DFT results

Formula  Symmetry  Case  Method  Remark  Result
(-111)-oriented monoclinic ZrO₂ after surface hydroxylation (4.5 × 10¹⁴ OH/cm² in bridging sites)  -  surface O atom (bonded to H and Zr; accepting an H bond from O; 0.4 Å above the adsorbate-free surface's top heavy atom) beside intact adsorbed MeSO3H, surface coverage 0.75 nm⁻²  r²SCAN on r²SCAN+rVV10 geometries  at best metastable, as a reacted form is lower; a bond of the surface opens  Bader charge on O in the ground state -1.27 e; net Bader charge of the core-ionized oxygen atom, core-hole charge included -0.79 e
wurtzite AlN co-doped with 25% Mg and 25% Zr on the cation sublattice, with the dopants restricted to every other basal plane  -  fully relaxed Al₂₄Mg₁₂Zr₁₂N₄₈ supercell  r²SCAN  the same calculation in r2SCAN+rVV10 missed its lab check  high-frequency dielectric constant perpendicular to the c axis 5.36; ε∞,∥ 5.52
hydroxylated α-Al2O3(0001), with 15.3 bridging OH per nm², then modified (added HF: 0.7 per nm²)  -  recoil ejection of F from the surface, single trajectory, F bonded to 2 Al atoms of the slab and 3.22 Å lower than the highest atom, given 9.583 eV of kinetic energy along the outward normal, 1.37 nm² supercell, T = 0 K  r²SCAN molecular dynamics  -  outward z-displacement of F at time 5.55 fs 0.54 Å; outward z-displacement of F at time 11.52 fs 1.07 Å; outward z-displacement of F at time 16.9 fs 1.52 Å; outward z-displacement of F at time 23.86 fs 2.06 Å; outward z-displacement of F at time 30.07 fs 2.50 Å; outward z-displacement of F at time 37.98 fs 3.04 Å
amorphous InGaZnO4 (cooled at 270 K/ps)  -  O atom (of those within 4 Å) whose 1s level changes most at an O vacancy (charge +2)  LAK with a full core hole on r²SCAN geometries  such values missed their lab check; a learned potential made the glass; some sites aren't minima in HSE06; some sites include a lasting rearrangement of the glass  O K-edge XAS centroid (528–548 eV, 1 eV broadening, calibrated to the measured ZnO peak), averaged over the 4 sites bonded to 2 In and 1 Ga 538.40 eV; O K-edge XAS centroid (528–548 eV, 1 eV broadening, calibrated to the measured ZnO peak), averaged over the 3 sites bonded to 2 In and 2 Zn 538.36 eV; O K-edge XAS centroid (528–548 eV, 1 eV broadening, calibrated to the measured ZnO peak), averaged over the 6 sites bonded to 1 In and 2 Ga 538.44 eV; O K-edge NEXAFS centroid position (528 to 548 eV, broadened by 1 eV, energy axis calibrated on the experimental ZnO peak, mean of the 5 absorbing sites with a first coordination shell of 1 In, 1 Ga and 2 Zn) 538.43 eV; average defect-induced shift in the oxygen K-edge absorption onset over 34 sites, each referenced to the same atom without the defect -0.15 eV; minimum signed shift among 34 sites of the O K-edge NEXAFS onset from that of the same atom in the defect-free cell -1.46 eV
gaseous PtCl2(tmeda)⁺  -  doublet, cation of: dichloro(tetramethylethylenediamine)platinum  ωB97X-D3(BJ)  -  ZPE 6.352 eV
Si(111), with one OH on each top Si atom  -  ordered monolayer of the aminosilane C10H17NSi (O-H* + R-SiMe2(NMe2) → O-SiMe2R* + HNMe2, R = phenyl), coverage 2.23 molecules nm⁻², 2 per surface cell  optB88-vdW on rev-vdW-DF2 geometries  not checked against measurements  reaction energy per molecule relative to the uncoated surface and gas-phase molecules (negative = favorable) -1.23 eV
V-doped Cu Σ5 (210)[001] symmetric tilt grain boundary (fcc)  -  Cu substitutional site, 1.7 Å off the boundary plane, 1 solute/0.86 nm²  r²SCAN  this method missed its lab check  E_seg relative to a substitutional site in bulk Cu (negative if bound) -0.25 eV
SiC  P6₃mc, #186  cleavage fracture on (0001) planes, 6H, interlayer spacing 1.89 Å at the cut, complementary Si- and C-terminated faces  r²SCAN  -  dangling-bond density of the as-cut surface 12.2 per nm²; longitudinal modulus along the plane normal 578 GPa
Mn-for-Mo substitution at the CSL interface of tetragonal MoSi₂(110) and TiN(111) (Ti-terminated)  -  1 solute per 0.71 nm², 4:9 surface unit cell match, twist angle 0.1°, TiN strain 0.9% and 0.6%  r²SCAN  this method missed its lab check; an idealized interface, with no sites tried inside the TiN; the conductor would break within itself first  Rice-Wang change in cleavage work per impurity atom (negative when embrittling), impurity left on the TiN side of the cleaved interface 1.51 eV; ΔW_sep/A, solute on the TiN fracture surface 0.34 J m-2
Ga₂O₃ in the amorphous state  -  Ga atom (bonded to 4 O; 2.51 Å from the defect) at interstitial H (charge -1; as a hydroxyl; nearest metals Ga at 2.5 Å, Ga at 2.5 Å, Ga at 2.7 Å, Ga at 2.9 Å and Ga at 3.1 Å)  r²SCAN  such values missed their lab check; a learned potential made the glass; metals trap two of the electrons  NQCC C_Q for Ga-71 20.2 MHz; EFG asymmetry parameter η 0.69
CH₃OH(ads) → CH₂OH(ads) + H(ads) on Ir(211) at a F precoverage of 12.8 nm⁻²  -  periodic surface cell of 1.09 square nanometres  harmonic transition-state theory on rev-vdW-DF2  this method missed its lab check on clean surfaces' barriers  log10(kf/s⁻¹) at 200 °C 7.1; log10(kf/s⁻¹) at 300 °C 8.0; log10(kf/s⁻¹) at 400 °C 8.7; 300 °C reverse rate constant per site at unit coverages, log10(k/s⁻¹) 9.6
P on In's site near the interface of pseudomorphic In0.5Ga0.5As on InP(001)  -  3.8 Å into the InP from interface 1, at a site bonded to 4 P  HISS  one site in one model; shallow levels aren't counted  stable charge state q at EF = EV (In₀.₅Ga₀.₅As) 2 e; lowest-energy charge state with the Fermi level at the In₀.₅Ga₀.₅As CBM 0.00 e